Computed values

Zn(C₂H₅)Cl* dissociation to Zn(C₂H₅)* + Cl* at the (111) surface of iridium / RPBE//rev-vdW-DF2 (remark: a bond is so stretched that an adsorbate may be little more than its pieces) / forward barrier Ea,fwd, referenced to the adsorbed reactant: 0.01 eV
CNC(CH₃)NC* dissociation to CNC(CH₂)NC* + H* at the (0001) surface of cobalt / optB88-vdW//rev-vdW-DF2 (remark: the same calculation in rev-vdW-DF2 missed its lab check) / forward barrier Ea,fwd, referenced to the adsorbed reactant: 1.55 eV
reaction N2* → 2 N* on Mo/N-terminated β-Mo2N(001) / RPBE//rev-vdW-DF2 (remark: the barrier may be too low, as DFT didn't follow the whole path) / forward barrier Ea,fwd, referenced to the adsorbed reactant: 1.45 eV / transition-state energy referenced to the vapor-phase reactant: 0.90 eV
PO* + * → O* + P* on Al/Co-terminated CoAl(110), with * a surface site / optB88-vdW//rev-vdW-DF2 (remark: the same calculation in rev-vdW-DF2 missed its lab check) / forward barrier Ea,fwd, referenced to the adsorbed reactant: 0.12 eV
the reaction HCOOH* → CHOH* + O* on Mo(110) precovered with 6.2 O per nm², 1.12 nm² cell / RPBE//rev-vdW-DF2 (remark: the layer rearranges into a higher form than its reference, and a lower one may exist; the barrier may be too high, as the path starts above the reactants' lowest state) / forward barrier Ea,fwd, referenced to the adsorbed reactant: 0.28 eV
CHC* dissociation to C2* + H* at the (111) surface of rhodium / rev-vdW-DF2 (remark: this method missed its lab check) / forward barrier Ea,fwd, referenced to the adsorbed reactant: 1.32 eV
the reaction Ti(N(CH3)2)(Cp)* → Ti(Cp)* + N(CH3)2* on N/Ti-terminated TiN(100) / r2SCAN+rVV10//rev-vdW-DF2 (remark: the same calculation in rev-vdW-DF2 missed its lab check; the saddle has no imaginary mode on a rigid slab) / forward barrier Ea,fwd, referenced to the adsorbed reactant: 1.76 eV
CHNH₂* dissociation to CNH₂* + H* at the (0001) surface of ruthenium / r2SCAN+rVV10//rev-vdW-DF2 (remark: the same calculation in rev-vdW-DF2 missed its lab check) / forward barrier Ea,fwd, referenced to the adsorbed reactant: 0.03 eV
reaction SiH₃CH₃(a) → SiH₂CH₃(a) + H(a) on δ-Ni₂Si(100), Ni termination, b < a < c axis convention / r2SCAN+rVV10//rev-vdW-DF2 (remark: the same calculation in rev-vdW-DF2 missed its lab check; it probably has a faster way to split) / forward barrier Ea,fwd, referenced to the adsorbed reactant: 0.22 eV / transition-state energy referenced to the vapor-phase reactant: -1.88 eV
splitting of chemisorbed MoOI into adsorbed MoO and an iodine adatom on Si-terminated MoSi₂(112) with the tetragonal structure / optB88-vdW//rev-vdW-DF2 (remark: the same calculation in rev-vdW-DF2 missed its lab check) / forward barrier Ea,fwd, referenced to the adsorbed reactant: 0.48 eV
the reaction CH3C* → CH3* + C* on Si-terminated C49-TiSi2(021) (axes a < c < b) / RPBE//rev-vdW-DF2 / forward barrier Ea,fwd, referenced to the adsorbed reactant: 1.45 eV
AlH₂F* dissociation to AlH₂* + F* at the (110) surface of tungsten / optB88-vdW//rev-vdW-DF2 (remark: the same calculation in rev-vdW-DF2 missed its lab check) / forward barrier Ea,fwd, referenced to the adsorbed reactant: 1.16 eV / transition-state energy referenced to the vapor-phase reactant: -2.01 eV
decomposition of adsorbed CHC to adsorbed CH and adsorbed atomic carbon on the Pt(111) surface / RPBE//rev-vdW-DF2 / forward barrier Ea,fwd, referenced to the adsorbed reactant: 0.81 eV
C₂H₂* → CHC* + H* on I-precovered Al/Ni-terminated NiAl(110) (3.2 I/nm²), surface cell area 0.94 nm² / optB88-vdW//rev-vdW-DF2 (remark: the same calculation in rev-vdW-DF2 missed its lab check on clean surfaces' barriers; the barrier may be too high, as the path starts above the reactants' lowest state) / forward barrier Ea,fwd, referenced to the adsorbed reactant: 1.55 eV / activation energy of the reverse reaction from the separately adsorbed products: 0.96 eV / ΔETS relative to the clean surface (gas-phase reference for both): -0.03 eV
the reaction SiH3OC(CH3)(CHC(CH3)(O))* → acac* + SiH3* on Co/Si-terminated CoSi2(110), acac: acetylacetonate / r2SCAN+rVV10//rev-vdW-DF2 (remark: the same calculation in rev-vdW-DF2 missed its lab check; a lower, chelated state may have been missed; it probably has a faster way to split) / forward barrier Ea,fwd, referenced to the adsorbed reactant: 0.92 eV
the reaction cyclo[CH2CH2CH2CH2CHCH]* → cyclo[CH2CH2CH2CHCHCH]* + H* on Al-terminated RuAl(100) / r2SCAN+rVV10//rev-vdW-DF2 (remark: the same calculation in rev-vdW-DF2 missed its lab check) / forward barrier Ea,fwd, referenced to the adsorbed reactant: 0.83 eV / transition-state energy referenced to the vapor-phase reactant: 0.15 eV
reaction Co(Me-amd)2* → Co(Me-amd)* + Me-amd* on Co/Si-terminated CoSi(100), Me-amd: N,N'-dimethylacetamidinate / rev-vdW-DF2 (remark: this method missed its lab check; the barrier may be far too high, as the path may not begin at the reactant's lowest pose; DFT didn't follow the whole path) / forward barrier Ea,fwd, referenced to the adsorbed reactant: 1.56 eV / transition-state energy referenced to the vapor-phase reactant: -3.29 eV
loss of one Cl atom from adsorbed AlClI to the surface, forming AlI* and Cl*, on Al-terminated CuAl₂(001) (θ phase) / r2SCAN+rVV10//rev-vdW-DF2 (remark: the same calculation in rev-vdW-DF2 missed its lab check) / forward barrier Ea,fwd, referenced to the adsorbed reactant: 0.49 eV
surface reaction CH₃C(CH₂)N_ads → CH₂C(CH₂)N_ads + H_ads on NiSi(111), Ni/Si termination / r2SCAN+rVV10//rev-vdW-DF2 (remark: the same calculation in rev-vdW-DF2 missed its lab check) / forward barrier Ea,fwd, referenced to the adsorbed reactant: 1.15 eV